Simulation summary

Calculations on an O atom (bonded to 1 In, 1 Ga and 2 Zn at 1.83 to 2.15 Å) in amorphous oxide with a metal composition of In:Ga:Zn = 1:3:2 (pristine, quenched model 6) with r²SCAN (remark: such values missed their lab check; a learned potential made the glass) yield a ¹⁷O quadrupolar coupling constant C_Q of -2.58 MHz and an electric field gradient asymmetry parameter of 0.77. Calculations on an O atom (bonded to 3 Ga; 2.68 Å from the defect) at an O vacancy (charge 0; the missing O was bonded to 1 In and 2 Ga; nearest metals In at 1.6 Å, Ga at 1.7 Å, Ga at 2.4 Å, Ga at 3.2 Å and Ga at 3.7 Å) in amorphous ternary oxide containing indium and gallium in a mole ratio of 1 to 2 with HSE06 on r2SCAN geometries (remark: such values missed their lab check; a learned potential made the glass) yield a ¹⁷O quadrupolar coupling constant C_Q of 4.69 MHz. Calculations on an O atom (bonded to 2 In, 1 Ga and 1 Zn; 3.35 Å from the defect) at interstitial H (charge +1; as a hydroxyl; nearest metals Ga at 2.7 Å, Ga at 2.7 Å, In at 2.8 Å, In at 2.8 Å and In at 3.0 Å) in amorphous oxide with a metal composition of In:Ga:Zn = 4:1:1 with HSE06 on r2SCAN geometries (remark: such values missed their lab check; a learned potential made the glass) yield a ¹⁷O quadrupolar coupling constant C_Q of 2.02 MHz. Calculations on an O atom (bonded to 4 Zn; 3.36 Å from the defect) at an O vacancy (charge +2; the missing O was bonded to 2 In and 2 Zn; nearest metals Zn at 2.0 Å, In at 2.4 Å, Zn at 2.6 Å, In at 2.9 Å and Zn at 3.3 Å) in amorphous ternary oxide containing indium and zinc in a mole ratio of 1 to 5 with HSE06 on r2SCAN geometries (remark: such values missed their lab check; a learned potential made the glass) yield a ¹⁷O quadrupolar coupling constant C_Q of 1.92 MHz. Calculations on an O atom (bonded to 1 In and 2 Zn; to 2 In and 2 Zn without the defect; 1.84 Å from the defect) at interstitial H (charge +1; as a hydroxyl; nearest metals Zn at 2.4 Å, Zn at 2.4 Å, Zn at 2.6 Å, Zn at 2.6 Å and In at 2.6 Å) in amorphous In-Zn oxide (In:Zn = 1:3) with HSE06 on r2SCAN geometries (remark: such values missed their lab check; a learned potential made the glass) yield a ¹⁷O quadrupolar coupling constant C_Q of 3.32 MHz. With HSE06 on r2SCAN geometries, we obtain for an O atom (bonded to 3 In at 2.03 to 2.11 Å) in amorphous oxide with a metal composition of In:Ga:Zn = 3:2:1 (pristine, quenched model 8) (remark: such values missed their lab check; a learned potential made the glass) a ¹⁷O quadrupolar coupling constant C_Q of 6.48 MHz. With r²SCAN, we obtain for an O atom (bonded to 1 In and 3 Zn at 1.98 to 2.16 Å) in amorphous oxide with a metal composition of In:Ga:Zn = 1:1:4 (pristine, quenched model 6) (remark: such values missed their lab check; a learned potential made the glass) a ¹⁷O quadrupolar coupling constant C_Q of -1.98 MHz and an electric field gradient asymmetry parameter of 0.54. With r²SCAN, we obtain for an O atom (bonded to 2 In and 1 Ga at 1.82 to 2.06 Å) in amorphous In-Ga oxide (In:Ga = 2:1) (defect-free, quenched sample 7) (remark: such values missed their lab check; a learned potential made the glass) a ¹⁷O quadrupolar coupling constant C_Q of 4.80 MHz and an electric field gradient asymmetry parameter of 0.39. With r²SCAN, we obtain for an O atom (bonded to 1 In and 3 Zn; 3.29 Å from the defect) at an O vacancy holding one H (charge -1; as H on metal; the missing O was bonded to 2 In and 2 Zn; nearest metals Zn at 1.8 Å, Zn at 1.9 Å, In at 2.1 Å, In at 2.6 Å and Zn at 3.7 Å) in amorphous oxide with a metal composition of In:Ga:Zn = 3:1:1 (remark: such values missed their lab check; a learned potential made the glass; it may ionize in a larger cell; metals trap two of the electrons, and in HSE06 such forms are almost never as stable as charge +1) a ¹⁷O quadrupolar coupling constant C_Q of 1.14 MHz and an electric field gradient asymmetry parameter of 0.30. With HSE06 on r2SCAN geometries, we obtain for an O atom (bonded to 1 In and 2 Ga; 3.05 Å from the defect) at an O vacancy (charge 0; the missing O was bonded to 3 Ga; nearest metals Ga at 1.5 Å, Ga at 1.6 Å, Ga at 2.1 Å, Ga at 3.3 Å and Ga at 3.4 Å) in amorphous ternary oxide containing indium and gallium in a mole ratio of 1 to 5 (remark: such values missed their lab check; a learned potential made the glass; the sign means little, as η is near 1) a ¹⁷O quadrupolar coupling constant C_Q of 3.79 MHz. With LAK on r2SCAN geometries, we obtain for an O atom (bonded to 2 In and 2 Zn; to 1 In and 2 Zn without the defect; 3.49 Å from the defect) at an O vacancy with one H 3.0 Å away (charge -1; as H on metal; the missing O was bonded to 1 Ga and 2 Zn; the metals nearest to the vacant site are Ga at 1.6 Å, Zn at 1.7 Å, Zn at 2.0 Å, Zn at 3.0 Å and Zn at 3.2 Å) in amorphous In-Ga-Zn oxide (In:Ga:Zn = 5:1:3) (remark: such values missed their lab check; a learned potential made the glass; it may ionize in a larger cell; metals trap two of the electrons, and in HSE06 such forms are almost never as stable as charge +1) a ¹⁷O quadrupolar coupling constant C_Q of -2.60 MHz. With r²SCAN, we obtain for an O atom (bonded to 1 Ga and 2 Zn; 2.92 Å from the defect) at an O vacancy holding one H (charge +1; as H on metal; the missing O was bonded to 1 Ga and 2 Zn; nearest metals Ga at 1.9 Å, Zn at 1.9 Å, Zn at 2.5 Å, Ga at 3.3 Å and Zn at 3.4 Å) in amorphous oxide with a metal composition of In:Ga:Zn = 1:1:2 (remark: such values missed their lab check; a learned potential made the glass) a ¹⁷O quadrupolar coupling constant C_Q of 4.05 MHz and an electric field gradient asymmetry parameter of 0.42. With LAK on r2SCAN geometries, we obtain for an O atom (bonded to 2 Ga and 1 Zn; to 2 Ga and 2 Zn without the defect; 1.68 Å from the defect) at an O vacancy holding one H (charge -1; as H on metal; the missing O was bonded to 1 Ga and 2 Zn; nearest metals Zn at 1.5 Å, Zn at 2.1 Å, Ga at 2.7 Å, Ga at 2.9 Å and Ga at 3.4 Å) in amorphous Ga-Zn oxide (Ga:Zn = 1:1) (remark: such values missed their lab check; a learned potential made the glass; metals trap two of the electrons) a ¹⁷O quadrupolar coupling constant C_Q of 4.40 MHz. With r²SCAN, we obtain for an O atom (bonded to 1 In and 3 Zn at 1.96 to 2.25 Å) in amorphous oxide with a metal composition of In:Ga:Zn = 5:1:6 (pristine, quenched model 5) (remark: such values missed their lab check; a learned potential made the glass) a ¹⁷O quadrupolar coupling constant C_Q of -2.81 MHz and an electric field gradient asymmetry parameter of 0.78. With r²SCAN, we obtain for an O atom (bonded to 2 Ga and 1 Zn at 1.80 to 1.97 Å) in amorphous ternary oxide containing gallium and zinc in a mole ratio of 2 to 1 (pristine, quenched model 4) (remark: such values missed their lab check; a learned potential made the glass) a ¹⁷O quadrupolar coupling constant C_Q of 5.23 MHz and an electric field gradient asymmetry parameter of 0.41. With r²SCAN, we obtain for an O atom (bonded to 4 Zn; 3.97 Å from the defect) at interstitial H (charge -1; as a hydroxyl; nearest metals Zn at 2.3 Å, Zn at 2.5 Å, Zn at 2.8 Å, Zn at 3.0 Å and Zn at 3.4 Å) in amorphous ternary oxide containing gallium and zinc in a mole ratio of 1 to 5 (remark: such values missed their lab check; a learned potential made the glass; metals trap two of the electrons, and in HSE06 such forms are almost never as stable as charge +1; includes a lasting rearrangement of the glass) a ¹⁷O quadrupolar coupling constant C_Q of 1.78 MHz and an electric field gradient asymmetry parameter of 0.59.